DFT results

## reactant complex of the gas-phase reaction Si(CH3)3(NHSi(CH3)3) + C6H5OH → Si(CH3)3(OC6H5) + Si(CH3)3(NH2), singlet; second reactant: a molecular model of a phenolic hydroxyl; surface modeled: an oxidised carbon mask, or a resist
PW6B95-D3(BJ)//ωB97X-D3(BJ) results
remark: not checked against measurements
relative enthalpy at 298 K (vs. separated reactants): -30.4 kJ mol⁻¹

## intermediate in the gas-phase exchange of ligands between InCl3 and AlI3 to give InCl2I and AlClI2, S = 0, new bonds formed and old bonds not yet broken
PBE0-D3(BJ)//ωB97X-D3(BJ) results
remark: not checked against measurements
relative enthalpy at 298 K (vs. separated reactants): -132.2 kJ mol⁻¹

## reactant complex of the gas-phase abstraction Ru(cymene)(chd) + H → Ru(cyclo[C(C(CH3)2)CHCHC(CH3)CHCH])(chd) + H2, doublet; chd: 1,3-cyclohexadiene, cymene: p-cymene
r2SCAN-D4//ωB97X-D3(BJ) results
remark: not checked against measurements
relative enthalpy at 298 K (vs. separated reactants): -94.8 kJ mol⁻¹

## intermediate in the gas-phase exchange of ligands between AlCl3 and Al(C2H5)3 to give Al(C2H5)Cl2 and Al(C2H5)2Cl, S = 0, new bonds formed and old bonds not yet broken
r2SCAN-D4//ωB97X-D3(BJ) results
remark: not checked against measurements
relative enthalpy at 298 K (vs. separated reactants): -126.5 kJ mol⁻¹

## reactant-complex minimum on the gas-phase potential energy surface for the oxidative addition W(CO)5 + Si2H6 → W(SiH3)2(CO)5, in the singlet electronic state
PBE0-D3(BJ)//ωB97X-D3(BJ) results
remark: not checked against measurements
relative enthalpy at 298 K (vs. separated reactants): -101.5 kJ mol⁻¹

## precursor complex in the gas-phase ligand metathesis of TaBr5 with AlCl3 giving TaBr4Cl and AlBrCl2, in the singlet electronic state
PBE0-D3(BJ)//ωB97X-D3(BJ) results
remark: not checked against measurements
relative enthalpy at 298 K (vs. separated reactants): -57.8 kJ mol⁻¹

## the reactant complex of the gas-phase reaction HfCp2Cl2 + SiH3OSiOSiH3 → Hf(SiCl(OSiH3)2)Cp2Cl, singlet; second reactant: a molecular model of a twofold Si, which is a silylene; surface modeled: silica
r2SCAN-D4//ωB97X-D3(BJ) results
remark: not checked against measurements
relative enthalpy at 298 K (vs. separated reactants): -26.9 kJ mol⁻¹

## product complex of the gas-phase silylation Pt(MeCp)(CH3)3 + SiH4 → Pt(SiH3)(CH3)3 + MeCpH, singlet; MeCpH: 1-methylcyclopentadiene
PW6B95-D3(BJ)//ωB97X-D3(BJ) results
remark: not checked against measurements
relative enthalpy at 298 K (vs. separated reactants): -14.2 kJ mol⁻¹

## the product complex of the gas-phase ligand exchange PtCl2(CO)2 + AlH3 → PtHCl(CO)2 + AlH2Cl, singlet
r2SCAN-D4//ωB97X-D3(BJ) results
remark: not checked against measurements
relative enthalpy at 298 K (vs. separated reactants): -173.6 kJ mol⁻¹

## intermediate in the gas-phase exchange of ligands between In(CH3)3 and Al(C2H5)3 to give In(C2H5)(CH3)2 and Al(C2H5)2(CH3), S = 0, new bonds formed and old bonds not yet broken
ωB97M-V//ωB97X-D3(BJ) results
remark: not checked against measurements
relative enthalpy at 298 K (vs. separated reactants): -62.1 kJ mol⁻¹

## the reactant complex of the gas-phase abstraction BCl3 + SiH3 → BCl2 + SiH3Cl, doublet
PW6B95-D3(BJ)//ωB97X-D3(BJ) results
remark: not checked against measurements
relative enthalpy at 298 K (vs. separated reactants): -33.4 kJ mol⁻¹

## pre-reactive complex for gas-phase ligand exchange between MoCl4 and SiH3N(CH3)2 to give Mo(N(CH3)2)Cl3 and SiH3Cl, triplet state
ωB97M-V//ωB97X-D3(BJ) results
remark: not checked against measurements
relative enthalpy at 298 K (vs. separated reactants): -89.6 kJ mol⁻¹

## product complex of the gas-phase ligand exchange Pt(CH3)2(cod) + AlH3 → PtH(CH3)(cod) + AlH2(CH3), singlet; cod: 1,5-cyclooctadiene
PW6B95-D3(BJ)//ωB97X-D3(BJ) results
remark: not checked against measurements
relative enthalpy at 298 K (vs. separated reactants): -142.2 kJ mol⁻¹

## the reactant complex of the gas-phase oxidative addition Ir(acac) + CH3OH → IrH(CH3O)(acac), singlet; acac: acetylacetonate
PBE0-D3(BJ)//ωB97X-D3(BJ) results
remark: not checked against measurements
relative enthalpy at 298 K (vs. separated reactants): -113.6 kJ mol⁻¹

## an intermediate of the gas-phase oxidative addition Ru(PhEt) + H2 → RuH2(PhEt), triplet, with both the old and the new bonds; PhEt: ethylbenzene
PW6B95-D3(BJ)//ωB97X-D3(BJ) (ωB97X-V for some structures) results
remark: not checked against measurements
relative enthalpy at 298 K (vs. separated reactants): -71.7 kJ mol⁻¹

## product complex of the gas-phase protolysis Ti(N(CH3)2)4 + NH3 → Ti(N(CH3)2)3(NH2) + HN(CH3)2, in the singlet electronic state
PW6B95-D3(BJ)//ωB97X-D3(BJ) results
remark: not checked against measurements
relative enthalpy at 298 K (vs. separated reactants): -22.8 kJ mol⁻¹